With r2SCAN+rVV10+SOC, we obtain for PbSn2ZnSe3S [Cm] an enthalpy of mixing ΔH_mix from the Cm end members PbSn2ZnS4 and PbSn2ZnSe4 of 7.470 meV atom⁻¹.